When KAg3Se2 (C2/m) is calculated with PBE, the shortest distance between two atoms is 2.626 Å.

When monoclinic HZO (HfZrO4) (P2_1/m, monoclinic) is calculated with PBE, the shortest distance between two atoms is 2.063 Å.